{"compound": "Hf2Zr2C3As", "space_group": "#166", "method": "PET-MAD-S 1.6 (machine-learned potential)", "bulk modulus [GPa]": 185}